Computed values

We ran DFT-r2SCAN on Sc$_{3}$Ni$_{6}$Al$_{2}$ (space group Im-3m, no. 229) and found that its mean energy for a set of vacant lattice sites is 1.94 eV.